Crystal; Symmetry; Theory; Enthalpy of formation [eV per atom]
Zr₂ScIr₆Co₃; C2/m; r2SCAN+rVV10; -0.52